Calculated properties

MnFe2Pd3 (P4/mmm, #123) by DFT-PBEsol (remark: not the ground state) -> net magnetic moment μ 1.8 μB per atom
Cd2MnTe3 (P6_3mc, #186) by PBEsol+SOC (remark: not the ground state) -> net magnetic moment μ 0.8 μB per atom